## ScB2N3 (space group C2/m), on the lattice of AlB2N3
rev-vdW-DF2 results
remark: doubtful: the cells may differ in a second way, such as a distortion that only some of them made, so their differences needn't come from the stated change
mean electron effective mass: 0.86 m_e

## niobia (space group No. 59)
DFT-r2SCAN results
mean electron effective mass: 0.66 m_e
experimental value: Nb2O5 (α): electron mass 4 m_e (oxygen-deficient, n-type, Seebeck effect)

## InScYN$_3$ (space group No. 8)
DFT-r2SCAN results
mean electron effective mass: 0.39 m_e

## As$_2$CO$_5$ (space group No. 44)
PBE+D3(BJ) results
mean electron effective mass: 0.49 m_e

## SnSi5Ge6 (space group P-4m2)
DFT-PBE results
mean electron effective mass: 0.29 m_e

## aluminium antimonate (space group No. 152)
DFT-PBE results
mean electron effective mass: 0.51 m_e

## ZrTiCl8 (space group P2), +0.5% biaxial strain in the (001) plane
DFT (LDA) results
remark: doubtful
mean electron effective mass: 5.23 m_e

## GaInO$_3$ (space group No. 161), +3.6% shear strain between [1-100] and [11-20]
DFT-PBEsol results
mean electron effective mass: 0.18 m_e

## tungstic oxide (space group No. 61)
LAK results
remark: doubtful
mean electron effective mass: 0.44 m_e
experimental value: WO3 (P21/c): electron mass 0.9 m_e (298 K, approximate value)

## ordered Sc$_{0.375}$Al$_{0.625}$N (space group No. 8), on the lattice of Ga3Al5N8
DFT-PBE results
mean electron effective mass: 1.00 m_e

## BaCsBr$_3$ (space group No. 62)
LAK results
mean electron effective mass: 0.39 m_e

## ZrHfSr$_2$O$_6$ (space group No. 123), at 5 GPa
DFT-r2SCAN results
mean electron effective mass: 0.50 m_e